First-principles data

compound; case; theory; remark; IP_vert [eV]; adiabatic ionisation energy [eV]; AEA to a weakly bound anionic complex of fragments [eV]; anion VDE (anion is a weakly bound complex of fragments) [eV]
gaseous Pt(CO)3(PH3); name: tricarbonyl(phosphine)platinum; CCSD(T)//ωB97X-D3(BJ); not checked against measurements; 8.45; 7.73; 0.75; 1.36